Formula & Symmetry & Method & Remark & Result \\
\hline
10^20.25 cm⁻³ Tl-doped silicon grown at a temperature of 900 °C & - & VASP (PBEsol) & - & log10 of the holes per cm³ 20.25; acceptor level 0.107 eV; log10 of the compensating charge per cm³ 15.28; supersaturation 1.87 eV \\
KCoS2 & P4/nmm & GGA-PBE & - & density 3.00 g/cm³; energy above competing phases 119 meV/atom; cohesive energy 3.59 eV/atom; states at Fermi level 0.32 per eV per atom \\
Hg dopant in Al$_{14}$Ga$_{20}$In$_{2}$N$_{36}$ & - & VASP (HSE06 on PBE+U geometries) & - & barrier to hole capture 0.584 eV; radiative electron capture coefficient 0.296 10⁻¹³ cm³/s \\
Y2PdZn & Fm-3m & GGA-PBEsol & - & volume 21.3 Å³/atom \\
SiC: 4H-SiC with 1 C, 2 N and 1 P added, and 3 Si removed, structure 068dc5 & - & our DFT code (PBEsol) & - & energy from the start -13.62 eV \\
ZnAl2Te4 & I-4 & HSE06+D3 & - & net magnetic moment 0.00 μB/atom \\
LuK$_{3}$Si$_{2}$O$_{7}$ & P6$_{3}$/mmc & r²SCAN & - & net magnetic moment 0.00 μB/atom \\
TlNi$_{4}$Nd & F-43m & r²SCAN & 4f moments left out & net magnetic moment 0.00 μB/atom \\